Simulation summary

[DFT-PBEsol] Zn5SSe2Te2 [R3m]: formation enthalpy = -0.55 eV/atom
[DFT-PBEsol] Cu3ZnF8 [Cmmm]: magnetic moment = 0.25 Bohr magnetons per atom
[PET-OMat-S (machine-learned potential)] AlAgCu2 [P2/m]: formation enthalpy = -0.04 eV/atom
[DFT-PBE] BaMnAu2 [P4/mmm]: magnetic moment = 1.05 Bohr magnetons per atom
[HSE06@PBE] Ge4OS3 [Pm], -0.8% uniaxial deformation along [010]: theoretical E_gap = 1.44 eV
[DFT-r2SCAN] D022 NbPd3, +2.4% (100) biaxial strain, out-of-plane dimension fixed: mean nearest-neighbour (NN) spacing = 2.795 Å, shortest Pd–neighbor distance in the first coordination shell = 2.795 Å, maximum distance from Pd to its first-shell neighbors = 2.874 Å
[DFT-PBE] ZrSn3O8 [P3m1]: V/N = 30.0 Å^3/atom
[DFT (LDA)] TlInClBr [P4mm], +2% uniaxial strain along [001], other dimensions held: electron band mass = 0.16 m₀